Simulation summary

PET-OMAD-S (machine-learned potential) run on Sc4AlN5 [R-3m] (remark: without LO-TO splitting) finished: highest-frequency Γ mode without LO–TO splitting = 680 cm⁻¹